According to HLE17, AuAg2In (space group I4/mmm) has a DOS near EF (about ±0.4 eV) of 0.294 states/eV per atom.
At the PBEsol level, Ag5Cu4 (space group P-3m1) shows a DOS near EF (about ±0.4 eV) of 0.287 states/eV per atom.
At the PBEsol level, a Pd_Co center in Ir2CoPt (space group P4mm) (1 in 8) shows a DOS near EF (about ±0.4 eV) of 1.173 states/eV per atom, a spin polarization around the Fermi energy of -13.51 %, a net spin magnetisation per cell of 10.4 Bohr magnetons and a largest local magnetic moment (spin contribution) of 1.532 Bohr magnetons.
At the optB86b-vdW level, ordered Ta0.25Nb0.75W (space group Pmmm) shows a DOS near EF (about ±0.4 eV) of 0.729 states/eV per atom.
At the HSE06 level, an Al_Si center in KEuSiS4 (space group P2_1/m) (1 in 4) (remark: doubtful: the run may have ended in a false, metastable or unconverged electronic or spin state) shows a DOS near EF (about ±0.4 eV) of 0.204 states/eV per atom and a spin polarization around the Fermi energy of 83.26 %.
According to MGGAC, a Pt_Rh center (site 2 of 2) in Ru3Rh2Co7 (space group P3m1) (25% Pt) has a DOS near EF (about ±0.4 eV) of 0.939 states/eV per atom, a spin polarization around the Fermi energy of -28.43 % and a largest local magnetic moment (spin contribution) of 2.048 Bohr magnetons.
According to r2SCAN+rVV10, Mn6Co2Al7Ge (space group Amm2) (close pair) has a DOS near EF (about ±0.4 eV) of 0.473 states/eV per atom, a spin polarization around the Fermi energy of -20.49 %, a net spin magnetisation per cell of 31.93 Bohr magnetons and a largest local magnetic moment (spin contribution) of 2.952 Bohr magnetons.
At the BEEF-vdW level, Ta substituting for Mo (8-fold site) in Nb3WMo4 (space group P4/mmm) (25% Ta) shows a DOS near EF (about ±0.4 eV) of 0.732 states/eV per atom.
According to LDA, Cu substituting for Zn in Ti3ZnN (space group Cmcm) (16.7% Cu) has a DOS near EF (about ±0.4 eV) of 0.749 states/eV per atom.
At the LAK level, YSc6Se7S (space group Pmm2) (far pair) shows a DOS near EF (about ±0.4 eV) of 0.425 states/eV per atom.
According to r2SCAN+SOC, Zr4RhGe (space group I422) has a DOS near EF (about ±0.4 eV) of 0.937 states/eV per atom.
According to PBEsol, a Cd_Sn center (next to 6 In and 6 Sn) in In7Sn5 (space group Pmm2) (1 in 15) has a DOS near EF (about ±0.4 eV) of 0.454 states/eV per atom.